3C-SiC (F-43m) at a substitutional Al doping level of 4.5×10²⁰/cm³ (0.926% of Si sites), non-SOC calculation, ordered array of neutral impurities, host at its undoped r2SCAN lattice constants / LAK on r²SCAN geometries (remark: not checked against measurements) / doped-to-undoped band velocity ratio at the Fermi surface, corrected for supercell band folding: 0.93 / Fermi-surface spectral weight of the unfolded band: 81 % / Al-derived fraction of the band at the Fermi level EF: 1.7 % / pre-doping band weight on the replaced atom at EF: 0.3 %
Si3Ge (P-4m2) with P on 2.08% of the Ge sites (2.5×10²⁰ cm⁻³), ordered alloy, periodic array of neutral dopants, at the undoped r2SCAN lattice, no spin-orbit coupling / LAK on r²SCAN geometries (remark: not checked against measurements) / doped-to-undoped band velocity ratio at the Fermi surface, corrected for supercell band folding: 0.98 / Fermi-surface spectral weight of the unfolded band: 95 % / P-derived fraction of the band at the Fermi level EF: 2.9 % / pre-doping band weight on the replaced atom at EF: 0.9 %
bulk Si (Fd-3m) containing C_Si defects at a site fraction of 0.781% (3.9×10²⁰ cm⁻³), non-SOC calculation, ordered array of neutral impurities, host at its undoped r2SCAN lattice constants / r2SCAN meta-GGA (remark: not checked against measurements) / zone-folding-corrected conduction-band group velocity relative to the undoped band's, at the Fermi level that one electron per dopant would give: 0.97 / conduction-band unfolding weight at the nominal Fermi energy for one electron per impurity: 93 % / contribution of carbon orbitals to the conduction band at the hypothetical Fermi surface for one electron per dopant: 1.6 % / fraction of the conduction band on the replaced host atom prior to doping, at the filling level for one electron per dopant: 0.8 %
InAs (F-43m) with Be replacing 3.7% of the In atoms (6.6×10²⁰ cm⁻³), periodically arranged neutral impurities, cell dimensions from r2SCAN+rVV10 for the undoped crystal, no spin-orbit interaction / LAK on r²SCAN geometries (remark: not checked against measurements) / doped-to-undoped band velocity ratio at the Fermi surface, corrected for supercell band folding: 0.98 / Fermi-surface spectral weight of the unfolded band: 98 % / Be-derived fraction of the band at the Fermi level EF: 0.5 % / pre-doping band weight on the replaced atom at EF: 1.0 %
InGaZnO4:Mg (R3m) at a doping concentration of 7.7×10²⁰ cm⁻³ (6.25% of Zn replaced), crystal with separate Ga and Zn layers, neutral dopants in a periodic supercell, undoped r2SCAN lattice parameters, without SOC / r2SCAN meta-GGA (remark: not checked against measurements) / zone-folding-corrected conduction-band group velocity relative to the undoped band's, at the Fermi level that one electron per dopant would give: 0.99 / conduction-band unfolding weight at the nominal Fermi energy for one electron per impurity: 100 % / contribution of magnesium orbitals to the conduction band at the hypothetical Fermi surface for one electron per dopant: 0.1 % / fraction of the conduction band on the replaced host atom prior to doping, at the filling level for one electron per dopant: 0.5 %
3C-SiC crystal (F-43m) with 1.5×10²¹ aluminum atoms per cubic centimeter incorporated on 3.12% of its carbon sites, non-SOC calculation, ordered array of neutral impurities, host at its undoped r2SCAN lattice constants / r2SCAN meta-GGA (remark: not checked against measurements) / band velocity relative to the undoped band's (corrected for the array's band folding, valence band, at the level that one hole per dopant would reach): 0.93 / spectral weight retained by the unfolded valence band at the level one hole per dopant would reach: 66 % / share of the band on Al (valence band, at the level that one hole per dopant would reach): 0.7 % / share of the band on the replaced atom before doping (valence band, at the level that one hole per dopant would reach): 2.3 %
germanium-doped R3m InGaZnO4 with a dopant concentration of 3.1×10²¹ cm⁻³ (25% of the indium sites), crystal with separate Ga and Zn layers, neutral dopants in a periodic supercell, undoped r2SCAN lattice parameters, without SOC / HSE06 on r²SCAN geometries (remark: not checked against measurements) / doped-to-undoped band velocity ratio at the Fermi surface, corrected for supercell band folding: 1.04 / Fermi-surface spectral weight of the unfolded band: 89 % / Ge-derived fraction of the band at the Fermi level EF: 8.5 % / pre-doping band weight on the replaced atom at EF: 5.7 %
4H-SiC (P63mc) with As on 1.56% of the C sites (7.6×10²⁰ cm⁻³), periodic array of neutral dopants, site beside 4 Si (hexagonal), at the undoped r2SCAN lattice, site symmetry 3m, no spin-orbit coupling / HSE06 on r²SCAN geometries (remark: not checked against measurements; another form is close in energy, and other methods may prefer it) / doped-to-undoped band velocity ratio at the Fermi surface, corrected for supercell band folding: 1.01 / Fermi-surface spectral weight of the unfolded band: 97 % / As-derived fraction of the band at the Fermi level EF: 1.8 % / pre-doping band weight on the replaced atom at EF: 0.3 %
heavily tin-doped SiGe (F-43m, 1.5×10²¹ dopant atoms/cm³ on 6.25% of the germanium sites), periodically doped ordered alloy, neutral impurities, r2SCAN cell parameters from before doping, excluding SOC / LAK on r²SCAN geometries (remark: not checked against measurements) / zone-folding-corrected conduction-band group velocity relative to the undoped band's, at the Fermi level that one electron per dopant would give: 1 / conduction-band unfolding weight at the nominal Fermi energy for one electron per impurity: 98 % / contribution of tin orbitals to the conduction band at the hypothetical Fermi surface for one electron per dopant: 3.7 % / fraction of the conduction band on the replaced host atom prior to doping, at the filling level for one electron per dopant: 3.3 %
InP (F-43m) with Se replacing 1.56% of the P atoms (3.1×10²⁰ cm⁻³), periodically arranged neutral impurities, cell dimensions from r2SCAN+rVV10 for the undoped crystal, no spin-orbit interaction / LAK on r²SCAN geometries (remark: not checked against measurements) / doped-to-undoped band velocity ratio at the Fermi surface, corrected for supercell band folding: 0.98 / Fermi-surface spectral weight of the unfolded band: 98 % / Se-derived fraction of the band at the Fermi level EF: 3.0 % / pre-doping band weight on the replaced atom at EF: 0.6 %
bulk Si (Fd-3m) containing Ge_Si defects at a site fraction of 1.85% (9.2×10²⁰ cm⁻³), non-SOC calculation, ordered array of neutral impurities, host at its undoped r2SCAN lattice constants / TASK on r²SCAN geometries (remark: not checked against measurements) / zone-folding-corrected conduction-band group velocity relative to the undoped band's, at the Fermi level that one electron per dopant would give: 1 / conduction-band unfolding weight at the nominal Fermi energy for one electron per impurity: 99 % / contribution of germanium orbitals to the conduction band at the hypothetical Fermi surface for one electron per dopant: 2.1 % / fraction of the conduction band on the replaced host atom prior to doping, at the filling level for one electron per dopant: 1.9 %
Mg-doped ZnO (P63mc, 1.39% of Zn sites substituted, 5.9×10²⁰ cm⁻³), non-SOC calculation, ordered array of neutral impurities, host at its undoped r2SCAN lattice constants / LAK on r²SCAN geometries (remark: not checked against measurements) / zone-folding-corrected conduction-band group velocity relative to the undoped band's, at the Fermi level that one electron per dopant would give: 1 / conduction-band unfolding weight at the nominal Fermi energy for one electron per impurity: 100 % / contribution of magnesium orbitals to the conduction band at the hypothetical Fermi surface for one electron per dopant: 0.2 % / fraction of the conduction band on the replaced host atom prior to doping, at the filling level for one electron per dopant: 0.7 %
GaAs (F-43m) with C on 3.7% of the As sites (8.1×10²⁰ cm⁻³), periodic array of neutral dopants, at the undoped r2SCAN lattice, no spin-orbit coupling / TASK on r²SCAN geometries (remark: not checked against measurements) / doped-to-undoped band velocity ratio at the Fermi surface, corrected for supercell band folding: 0.97 / Fermi-surface spectral weight of the unfolded band: 97 % / C-derived fraction of the band at the Fermi level EF: 1.8 % / pre-doping band weight on the replaced atom at EF: 2.7 %
GaAs (F-43m) with Ge replacing 1.56% of the As atoms (3.4×10²⁰ cm⁻³), non-SOC calculation, ordered array of neutral impurities, host at its undoped r2SCAN lattice constants / r2SCAN meta-GGA (remark: not checked against measurements) / doped-to-undoped band velocity ratio at the Fermi surface, corrected for supercell band folding: 0.97 / Fermi-surface spectral weight of the unfolded band: 88 % / Ge-derived fraction of the band at the Fermi level EF: 5.1 % / pre-doping band weight on the replaced atom at EF: 1.1 %
SiGe (F-43m) with Tl on 6.25% of the Ge sites (1.5×10²¹ cm⁻³), ordered alloy, periodic array of neutral dopants, at the undoped r2SCAN lattice, no spin-orbit coupling / HSE06 on r²SCAN geometries (remark: not checked against measurements; the mass is rough, as the band is strongly mixed) / doped-to-undoped band velocity ratio at the Fermi surface, corrected for supercell band folding: 1.01
Fd-3m Si with [C_Si] = 1.5×10²¹ cm⁻³ (3.12% of lattice sites), non-SOC calculation, ordered array of neutral impurities, host at its undoped r2SCAN lattice constants / HSE06 on r²SCAN geometries (remark: not checked against measurements) / zone-folding-corrected conduction-band group velocity relative to the undoped band's, at the Fermi level that one electron per dopant would give: 0.96 / conduction-band unfolding weight at the nominal Fermi energy for one electron per impurity: 93 % / contribution of carbon orbitals to the conduction band at the hypothetical Fermi surface for one electron per dopant: 2.9 % / fraction of the conduction band on the replaced host atom prior to doping, at the filling level for one electron per dopant: 3.1 %
hexagonal SiC (4H, P6₃mc) containing 7.6×10²⁰ Sn atoms/cm³ in place of 1.56% of the C atoms, r2SCAN cell dimensions of the dopant-free crystal, periodic neutral dopants, h site 4-fold coordinated by Si, local point group 3m, spin-orbit effects excluded / r2SCAN meta-GGA (remark: not checked against measurements; another form is close in energy, and other methods may prefer it) / zone-folding-corrected conduction-band group velocity relative to the undoped band's, at the Fermi level that one electron per dopant would give: 0.98 / conduction-band unfolding weight at the nominal Fermi energy for one electron per impurity: 96 % / contribution of tin orbitals to the conduction band at the hypothetical Fermi surface for one electron per dopant: 2.9 % / fraction of the conduction band on the replaced host atom prior to doping, at the filling level for one electron per dopant: 0.3 %
3C-SiC (F-43m) at a substitutional P doping level of 7.6×10²⁰/cm³ (1.56% of Si sites), non-SOC calculation, ordered array of neutral impurities, host at its undoped r2SCAN lattice constants / TASK on r²SCAN geometries (remark: not checked against measurements) / doped-to-undoped band velocity ratio at the Fermi surface, corrected for supercell band folding: 0.99 / Fermi-surface spectral weight of the unfolded band: 99 % / P-derived fraction of the band at the Fermi level EF: 3.1 % / pre-doping band weight on the replaced atom at EF: 1.1 %
SiGe (F-43m) with B replacing 1.56% of the Ge atoms (3.7×10²⁰ cm⁻³), periodically doped ordered alloy, neutral impurities, r2SCAN cell parameters from before doping, excluding SOC / TASK on r²SCAN geometries (remark: not checked against measurements) / doped-to-undoped band velocity ratio at the Fermi surface, corrected for supercell band folding: 0.99 / Fermi-surface spectral weight of the unfolded band: 99 % / B-derived fraction of the band at the Fermi level EF: 0.9 % / pre-doping band weight on the replaced atom at EF: 1.0 %
tantalum-doped 2H-WSe2 (P63/mmc) at a doping level of 6.7×10²⁰ atoms/cm³ (4.17% W-site substitution), layered bulk, neutral dopants in a periodic supercell, undoped r2SCAN+rVV10 lattice parameters, without SOC / TASK on r²SCAN+rVV10 geometries (remark: not checked against measurements) / doped-to-undoped band velocity ratio at the Fermi surface, corrected for supercell band folding: 0.95 / Fermi-surface spectral weight of the unfolded band: 81 % / Ta-derived fraction of the band at the Fermi level EF: 6.6 % / pre-doping band weight on the replaced atom at EF: 3.1 %
SiGe (F-43m) with Bi replacing 1.56% of the Si atoms (3.7×10²⁰ cm⁻³), periodically doped ordered alloy, neutral impurities, r2SCAN cell parameters from before doping, excluding SOC / LAK on r²SCAN geometries (remark: not checked against measurements; the mass is rough, as the band is strongly mixed) / doped-to-undoped band velocity ratio at the Fermi surface, corrected for supercell band folding: 0.93
zirconium-doped R3m InGaZnO4 with a dopant concentration of 1.4×10²¹ cm⁻³ (11.1% of the indium sites), crystal with separate Ga and Zn layers, neutral dopants in a periodic supercell, undoped r2SCAN lattice parameters, without SOC / HSE06 on r²SCAN geometries (remark: not checked against measurements) / doped-to-undoped band velocity ratio at the Fermi surface, corrected for supercell band folding: 1 / Fermi-surface spectral weight of the unfolded band: 96 % / Zr-derived fraction of the band at the Fermi level EF: 1.0 % / pre-doping band weight on the replaced atom at EF: 2.9 %
InP (F-43m) with Si on 1.56% of the P sites (3.1×10²⁰ cm⁻³), periodic array of neutral dopants, at the undoped r2SCAN+rVV10 lattice, no spin-orbit coupling / LAK on r²SCAN geometries (remark: not checked against measurements; the mass is rough, as the band is strongly mixed) / doped-to-undoped band velocity ratio at the Fermi surface, corrected for supercell band folding: 0.87
SiGe (F-43m) with Ga replacing 0.926% of the Si atoms (2.2×10²⁰ cm⁻³), periodically doped ordered alloy, neutral impurities, r2SCAN cell parameters from before doping, excluding SOC / r2SCAN meta-GGA (remark: not checked against measurements) / doped-to-undoped band velocity ratio at the Fermi surface, corrected for supercell band folding: 0.99 / Fermi-surface spectral weight of the unfolded band: 94 % / Ga-derived fraction of the band at the Fermi level EF: 1.7 % / pre-doping band weight on the replaced atom at EF: 0.4 %
SiGe (F-43m) with P replacing 3.7% of the Si atoms (8.7×10²⁰ cm⁻³), periodically doped ordered alloy, neutral impurities, r2SCAN cell parameters from before doping, excluding SOC / TASK on r²SCAN geometries (remark: not checked against measurements) / doped-to-undoped band velocity ratio at the Fermi surface, corrected for supercell band folding: 0.96 / Fermi-surface spectral weight of the unfolded band: 93 % / P-derived fraction of the band at the Fermi level EF: 7.5 % / pre-doping band weight on the replaced atom at EF: 1.7 %
3C-SiC crystal (F-43m) with 1.8×10²¹ arsenic atoms per cubic centimeter incorporated on 3.7% of its carbon sites, non-SOC calculation, ordered array of neutral impurities, host at its undoped r2SCAN lattice constants / LAK on r²SCAN geometries (remark: not checked against measurements) / doped-to-undoped band velocity ratio at the Fermi surface, corrected for supercell band folding: 1.01 / Fermi-surface spectral weight of the unfolded band: 88 % / As-derived fraction of the band at the Fermi level EF: 3.2 % / pre-doping band weight on the replaced atom at EF: 1.1 %
3C-SiC (F-43m) at a substitutional Ge doping level of 4.5×10²⁰/cm³ (0.926% of C sites), non-SOC calculation, ordered array of neutral impurities, host at its undoped r2SCAN lattice constants / r2SCAN meta-GGA (remark: not checked against measurements) / zone-folding-corrected conduction-band group velocity relative to the undoped band's, at the Fermi level that one electron per dopant would give: 1 / conduction-band unfolding weight at the nominal Fermi energy for one electron per impurity: 96 % / contribution of germanium orbitals to the conduction band at the hypothetical Fermi surface for one electron per dopant: 1.0 % / fraction of the conduction band on the replaced host atom prior to doping, at the filling level for one electron per dopant: 0.3 %
β-phase Ga2O3 (C2/m) at a doping level of 1.6×10²¹ cm⁻³ (Zr substituting for 4.17% of the Ga atoms), neutral dopant in a periodic supercell, site coordinated by 6 O, undoped r2SCAN lattice parameters, Cs site symmetry, without SOC / r2SCAN meta-GGA (remark: not checked against measurements) / doped-to-undoped band velocity ratio at the Fermi surface, corrected for supercell band folding: 0.99 / Fermi-surface spectral weight of the unfolded band: 96 % / Zr-derived fraction of the band at the Fermi level EF: 0.9 % / pre-doping band weight on the replaced atom at EF: 2.0 %
InAs (F-43m) with Be replacing 3.12% of the In atoms (5.6×10²⁰ cm⁻³), periodically arranged neutral impurities, cell dimensions from r2SCAN+rVV10 for the undoped crystal, no spin-orbit interaction / HSE06 on r²SCAN geometries (remark: not checked against measurements) / doped-to-undoped band velocity ratio at the Fermi surface, corrected for supercell band folding: 0.98 / Fermi-surface spectral weight of the unfolded band: 98 % / Be-derived fraction of the band at the Fermi level EF: 0.4 % / pre-doping band weight on the replaced atom at EF: 0.8 %
GaAs (F-43m) with Mg on 3.7% of the Ga sites (8.1×10²⁰ cm⁻³), periodic array of neutral dopants, at the undoped r2SCAN lattice, no spin-orbit coupling / LAK on r²SCAN geometries (remark: not checked against measurements) / doped-to-undoped band velocity ratio at the Fermi surface, corrected for supercell band folding: 0.94 / Fermi-surface spectral weight of the unfolded band: 93 % / Mg-derived fraction of the band at the Fermi level EF: 0.9 % / pre-doping band weight on the replaced atom at EF: 1.1 %
SiGe (F-43m) with In on 3.12% of the Si sites (7.3×10²⁰ cm⁻³), ordered alloy, periodic array of neutral dopants, at the undoped r2SCAN lattice, no spin-orbit coupling / LAK on r²SCAN geometries (remark: not checked against measurements) / doped-to-undoped band velocity ratio at the Fermi surface, corrected for supercell band folding: 0.96 / Fermi-surface spectral weight of the unfolded band: 74 % / In-derived fraction of the band at the Fermi level EF: 8.4 % / pre-doping band weight on the replaced atom at EF: 1.3 %
β-phase Ga2O3 (C2/m) at a doping level of 1.6×10²¹ cm⁻³ (Si substituting for 4.17% of the Ga atoms), neutral dopant in a periodic supercell, site coordinated by 4 O, undoped r2SCAN lattice parameters, Cs site symmetry, without SOC / LAK on r²SCAN geometries (remark: not checked against measurements) / doped-to-undoped band velocity ratio at the Fermi surface, corrected for supercell band folding: 0.99 / Fermi-surface spectral weight of the unfolded band: 98 % / Si-derived fraction of the band at the Fermi level EF: 0.8 % / pre-doping band weight on the replaced atom at EF: 2.1 %